{"formula": "Cu3CoSe4", "sg": "P-43m", "xc": "r2SCAN meta-GGA", "volume [Å³ per atom]": 21}
{"formula": "Ba4SiAs4", "sg": "P42/nmc", "xc": "r2SCAN+rVV10", "field gradient Vzz (Ba) [×10²¹ V/m²]": 5.34, "field gradient's asymmetry (Ba)": 0.97, "quadrupole coupling size (Ba) [MHz]": 30.5, "highest NQR line (Ba) [MHz]": 17.4, "field gradient Vzz (Si) [×10²¹ V/m²]": 0.17, "field gradient's asymmetry (Si)": 0.00}
{"formula": "Cs2LiTiCl6", "sg": "Immm", "xc": "r2SCAN+U+rVV10", "other spins edge below the valence band top [eV]": 1.56, "other spins edge above the conduction band bottom [eV]": 0.66}
{"formula": "BaAg3In2", "sg": "P6/mmm", "xc": "r2SCAN meta-GGA", "permittivity at 633 nm (ε1)": -12, "permittivity at 633 nm (ε2)": 19}
{"formula": "Ba3SnO", "sg": "Imma", "case": "119Sn Mössbauer spectrum", "xc": "r2SCAN+rVV10", "isomer shift against CaSnO3 or SnO2 (Sn) [mm/s]": 1.83, "quadrupole splitting (Sn) [mm/s]": 0.01, "field gradient Vzz (Sn) [×10²¹ V/m²]": -0.124, "field gradient's asymmetry (Sn)": 0.76}
{"formula": "K2Cu5Te5", "sg": "Cmcm", "xc": "r2SCAN+rVV10", "bulk modulus [GPa]": 31}
{"formula": "Ho2ScIn3Te6", "sg": "C2/m", "xc": "r2SCAN+rVV10", "nearest neighbours (Sc–Te) [Å]": 2.96, "nearest neighbours (Ho–Te) [Å]": 3.05, "nearest neighbours (In–Te) [Å]": 3.34}
{"formula": "Cs3MoBr7", "sg": "Cm", "xc": "r2SCAN+U+rVV10 shifted to the HSE06 gap", "calculated onset above band gap [eV]": 0.21, "onset of direct absorption at 10 per μm [eV]": 1.47, "direct absorption at 589 nm [per μm]": 1.6, "efficiency of an ideal solar cell 0.5 μm thick by direct absorption [%]": 24.1}